DFT results

Compound  Case  Method  Remark  Quadrupole coupling C_Q of ¹¹⁵In [MHz]  Field-gradient asymmetry η
a-InGaZnO₄ (low density, 5.24 g/cc)  In atom (with a share of the trapped electrons; neighbours O at 2.13, 2.29 and 2.50 Å; nearest metal Zn at 3.02 Å; 3.78 Å from the defect) at interstitial H (charge -1; as a hydroxyl; nearest metals Zn at 2.5 Å, In at 2.7 Å, In at 2.9 Å, Zn at 3.0 Å and In at 3.4 Å)  HSE06 on r2SCAN geometries  such values missed their lab check, which had only other elements; a learned potential made the glass; the structure isn't a minimum in HSE06; it may ionize in a larger cell; metals trap two of the electrons, and in HSE06 such forms are almost never as stable as charge +1  -393  0.51